DFT results

At the r2SCAN level, B2PSb [R3m] shows a theoretical density of 4.878 g/cm^3, a mean nearest-neighbour distance of 2.052 Å, a length of lattice vector a of 3.474 Å, a length of lattice vector c of 34.07 Å and a mean bond length between the B site and its 4 nearest neighbours of 2.130 Å.